At the rev-vdW-DF2//r2SCAN+rVV10 level, HfI4 adsorbed on a full inhibitor layer of trimethoxy(propyl)silane (bound by Si(nPr)(OMe)3 + H* → SiC5H13O2* + CH4O; 2.8 per nm²) on amorphous SiO2 surface bearing 4.1 OH groups per nm² (1.45 nm² cell) (remark: not checked against measurements; one patch of a glass that a learned potential made; the slab has a lower form) shows an adsorption energy for molecular (undissociated) adsorption, negative if favourable of -0.45 eV.
According to rev-vdW-DF2//r2SCAN+rVV10, MoO2Cl2 adsorbed on a full inhibitor layer of dichlorodimethylsilane (bound by SiMe2Cl2 + H* → SiC2H6Cl* + HCl; 2.6 per nm²), less one molecule per cell, on amorphous Si3N4 film surface with NH2 and NH site densities of 4.3 and 4.3 nm⁻², respectively (1.16 nm² cell) (remark: not checked against measurements; one patch of a glass that a learned potential made; the slab has a lower form) has an adsorption energy for molecular (undissociated) adsorption, negative if favourable of -1.06 eV.
According to r2SCAN+rVV10, HfCl4 adsorbed on a full inhibitor layer of 1,3-dimethylimidazol-2-ylidene (bound by IMe → C5H7N2* + ½ H2; 3.8 per nm²), less one molecule per cell, on bare Ru(0001) (1.57 nm² cell) (remark: not checked against measurements) has an adsorption energy for molecular (undissociated) adsorption, negative if favourable of -1.59 eV.
According to optB88-vdW//r2SCAN+rVV10, MoF6 adsorbed on a full inhibitor layer of acetylacetone (enol) (bound by Hacac → C5H7O2* + ½ H2; 2.7 per nm²), less one molecule per cell, on bare W(110) surface (1.48 nm² cell) (remark: not checked against measurements) has an adsorption energy for molecular (undissociated) adsorption, negative if favourable of -3.42 eV.